Simulation summary

We ran SevenNet-l3i5 (machine-learned potential) on TiNbGa₂ (Pmmm) (-2.25% (001) biaxial strain) (remark: without LO-TO splitting) and found that its highest-frequency Γ mode without LO–TO splitting is 274 cm-1.
When a 2D form of WS₂ (uniaxially strained by +1.5% along a shortest lattice vector) is calculated with DFT-PBE (remark: without LO-TO splitting), the highest-frequency Γ mode without LO–TO splitting is 423 cm-1.